DFT results

Hf2 Pt6 Sr3 Ti1 in No. 65 by rev-vdW-DF2 (remark: doubtful: it includes the strain energy of another functional's geometry) → E_f -0.90 eV atom⁻¹
Al4 As3 In2 N3 in No. 156 by r2SCAN+rVV10+SOC → E_f -0.41 eV atom⁻¹
Ag3 Hf1 Na1 S4 in No. 215 by rev-vdW-DF2 → E_f -0.83 eV atom⁻¹
Te1 W3 in No. 223 by SevenNet-l3i5 (machine-learned potential) → E_f 0.65 eV atom⁻¹
Ca2SnSe2S2 in Pbam by PBEsol → E_f -1.39 eV atom⁻¹
O1 S2 Te1 Zn4 in No. 111 by r2SCAN → E_f -0.87 eV atom⁻¹
Cs1 Li1 Na1 S4 Ta1 in No. 82 by rSCAN → E_f -1.41 eV atom⁻¹
Mn3 N1 Ni1 in No. 115 by PBEsol → E_f -0.26 eV atom⁻¹
ZrRhPdAl in F-43m by RPA@r2SCAN → E_f -0.88 eV atom⁻¹
CsCdSb in P63/mmc by HSE06 → E_f -0.48 eV atom⁻¹
Fr6S2IBr in P-6m2 by r2SCAN → E_f -1.36 eV atom⁻¹
As1 Cu1 In2 S2 in No. 119 by LDA → E_f -0.43 eV atom⁻¹